Calculated properties

Formula  Symmetry  Functional  Remark  Highest-frequency Γ mode without LO–TO splitting [1/cm]
Mg$_{2}$Sb  Fm$\bar{3}$m  r2SCAN  without LO-TO splitting  185